Computed values

Task: estimate the DFT-PBEsol result for MnFe5Co2 in I4/mmm.
Answer: formation energy per atom 0.0 eV/atom

Q: What does r²SCAN-L give for GeAsSe in Pnna (remark: doubtful: it includes the strain energy of another functional's geometry)?
A: The formation energy per atom is -0.2 eV/atom.

Task: estimate the DFT (r2SCAN) result for Fe7LaO12 in Im-3 (remark: doubtful: it includes the strain energy of another functional's geometry).
Answer: formation energy per atom -1.7 eV/atom

Q: What does DFT (r2SCAN) give for Ni2IrCo3 in P2/m?
A: The formation energy per atom is 0.0 eV/atom.

Task: estimate the WC result for CoIn4 in Ibam (remark: doubtful: it includes the strain energy of another functional's geometry).
Answer: formation energy per atom 0.0 eV/atom

Q: What does DFT (LDA) give for trinickel silicide in Fm-3m?
A: The formation energy per atom is -0.5 eV/atom.
Experimentally, Ni3Si (Pm-3m) has a formation enthalpy of -149 kJ/mol, or -0.386 eV/atom (298 K).

Task: estimate the rev-vdW-DF2 result for W3NbS2Se6 in P-6m2.
Answer: formation energy per atom -0.7 eV/atom

Q: What does WC give for Ba2BO3Br in P321 (remark: doubtful: it includes the strain energy of another functional's geometry)?
A: The formation energy per atom is -2.7 eV/atom.

Task: estimate the DFT (LDA) result for Al5GaP4N2 in Cm (remark: doubtful: it includes the strain energy of another functional's geometry).
Answer: formation energy per atom -0.7 eV/atom

Q: What does DFT (r2SCAN) give for Ba2Au5BiSb2 in P-4m2?
A: The formation energy per atom is -0.5 eV/atom.

Q: What does DFT-PBEsol give for Ni9Co2Rh in P4/mmm?
A: The formation energy per atom is 0.0 eV/atom.

Task: estimate the DFT-PBEsol result for NiAl8MoTa2 in P3m1.
Answer: formation energy per atom -0.2 eV/atom

Task: estimate the DFT (r2SCAN) result for MgNi2AgSc4 in R-3m.
Answer: formation energy per atom -0.2 eV/atom

Q: What does DFT-PBEsol give for AlPt6Mg5 in Immm?
A: The formation energy per atom is -0.9 eV/atom.

Task: estimate the DFT-PBEsol result for Mn4Ca4P4CN3 in I4mm.
Answer: formation energy per atom -0.8 eV/atom

Q: What does SCAN give for ordered MgW0.5Mo0.5 in P4mm (remark: doubtful: it includes the strain energy of another functional's geometry)?
A: The formation energy per atom is 0.3 eV/atom.